Simulation summary

| crystal | symmetry | case | method | remark | result |
|---|---|---|---|---|---|
| AgNi2VS4 | P-42m | +2.4% uniaxial strain along [110], other dimensions held | PBEsol+DMFT | - | largest lasting moment of a d shell in the paramagnet 0.474 μB; largest instantaneous moment of a d shell 1.763 μB; mass enhancement of the quasiparticles 2.050 |
| TiPH | F-43m | - | TM | - | energy of formation -0.11 eV per atom |
| NbTi2AlB | P4/mmm, #123 | - | LDA | - | theoretical band gap 0.00 eV |
| MgNiSi | P4/nmm, #129 | - | PET-OMAD-S (machine-learned potential) | - | elastic constant C44 34.87 GPa; Poisson's ratio (Hill average) 0.323; longitudinal speed of sound in a polycrystal 5.751 km/s; transverse speed of sound in a polycrystal 2.942 km/s; elastic Debye temperature 399.0 K |
| NaFeS3 | R-3, #148 | biaxial ε_∥ = -2%, (0001) plane | r2SCAN | without LO-TO splitting | top optical phonon 444 cm⁻¹ |
| NaSbS3 | Cmc21, #36 | - | r2SCAN+D3(BJ) | doubtful: it relaxed to a cell whose proportions differ from the given one's by over 8%; without LO-TO splitting | top optical phonon 382 cm⁻¹ |
| Na3LiTe2 | P-4m2, #115 | - | LDA (VWN) | - | mean electron mass 0.21 electron masses |
| Ca2MgS3 | P-3m1, #164 | - | PBEsol | - | volume 20.6 Å³ per atom |
| YHI2 | P63/mmc, #194 | - | rVV10 | - | hole mass (harmonic mean over directions) 1.690 m_e; shear modulus (Hill average) 15.50 GPa; Young's modulus (Hill average) 39.35 GPa; elastic constant C11 80.31 GPa; elastic constant C12 22.74 GPa |
| Hg2Mg4SeTe5 | P3m1, #156 | - | optB86b-vdW | - | theoretical band gap 0.00 eV |
| SrInAlSe4 | P4/nbm, #125 | - | r2SCAN | - | energy of formation -1.35 eV per atom |
| InGaSSe | Cm, #8 | - | r2SCAN+D3(BJ) | - | mean electron mass 0.28 electron masses |
| TeS3 | R-3c, #167 | - | TM | - | density of states within about 0.2 eV of the Fermi level 0.442 states/eV per atom |
| TiPd3Zn2 | P4/mmm, #123 | - | PBEsol | - | Drude plasma energy (along c) 5.483 eV; resistivity times mean free path, ρλ (mean over directions) 11.41 10⁻¹⁶ Ω m²; resistivity times mean free path, ρλ (in the basal plane) 11.25 10⁻¹⁶ Ω m²; resistivity times mean free path, ρλ (along c) 11.75 10⁻¹⁶ Ω m²; Poisson's ratio (Hill average) 0.338; longitudinal speed of sound in a polycrystal 5.054 km/s |
| TaH (tantalum monohydride) | Cccm, #66 | - | PBEsol | - | density of states within about 0.2 eV of the Fermi level 0.235 states/eV per atom; mean Fermi velocity 6.706 10⁵ m/s; Drude plasma energy (mean over directions) 5.911 eV; resistivity times mean free path, ρλ (mean over directions) 11.49 10⁻¹⁶ Ω m² |
| CdGaSbTe | R3m, #160 | - | B3PW91 | - | volume 32.1 Å³ per atom |